Calculated properties

Within r²SCAN+U, InWO4 (Cmmm) (at 300 K) is found to have a median mean free path of heat-carrying phonons of 54 nm, a median vg (heat carriers) of 3.2 km/s and a median lifetime of the phonons responsible for heat conduction of 15 ps. KAlSiS4 (I-4, #82) (calculated at 300 K) was studied in r²SCAN+rVV10, where its median mean free path of heat-carrying phonons equals 2.6 nm, its median vg (heat carriers) equals 2.2 km/s and its median lifetime of the phonons responsible for heat conduction equals 1.3 ps. Within r²SCAN+rVV10, Zn4MnTe5 (I-4, #82) (calculated at 300 K) is found to have a median mean free path of heat-carrying phonons of 420 nm, a median vg (heat carriers) of 2.1 km/s and a median lifetime of the phonons responsible for heat conduction of 200 ps. zinc phosphorus trisulfide (R-3, #148) (calculated at 300 K) was studied in r²SCAN+rVV10, where its median mean free path of heat-carrying phonons equals 30 nm, its median vg (heat carriers) equals 2.9 km/s and its median lifetime of the phonons responsible for heat conduction equals 9.5 ps.